Calculated properties

AlGa₂P₂Sb (P3m1) | r²SCAN (remark: doubtful: the gap is so narrow that the bands may be inverted) | electron effective mass: 0.14 m_e
Co₃Cu₃Pt₂ (P4mm), +1.8% shear strain between [001] and [110] | EAM (force field) | E(ε) − E(0): 1.000 meV/atom | shear stress τ: 1.502 GPa